DFT results

3C-silicon carbide, Fe(C) center, spin-1/2 defect with net charge +1, off-site Fe in a vacancy-interstitial-type geometry, free-carrier scattering omitted / HSE06 (partly with r2SCAN force constants) + T-matrix and Boltzmann transport (remark: the same calculation in r2SCAN missed its lab check on dopants that give free carriers; the defect's scattering is probably a little low; leaves out scattering by the defect's spin or reorientation; may not be converged in the phonon mesh; rough, as it's largely extrapolated to long waves; from a small supercell, whose images affect the defect strongly) / lattice thermal conductivity at 300 K for a defect concentration of 1 × 10²¹ cm⁻³: 64.3 W/m-K